First-principles data

| Compound | System | Method | Minimum Ru-Ru bond length between adsorbate and surface [angstrom] | Shortest adsorbate-to-substrate C–Ru bond distance [angstrom] | Shortest adsorbate-to-substrate O–Ru bond distance [angstrom] | Longest C–C bond in the adsorbed species [angstrom] | d_max(Ru-O) within the adsorbate [angstrom] | d_max(C-O) within the adsorbate [angstrom] |
|---|---|---|---|---|---|---|---|---|
| Ru(acac)2(CO)2 adsorbed on Ru(10-15) precovered with 4.1 CH3 per nm² | 1.69 nm² cell, acac: acetylacetonate | rev-vdW-DF2 | 2.76 | 1.96 | 2.10 | 1.51 | 2.18 | 1.37 |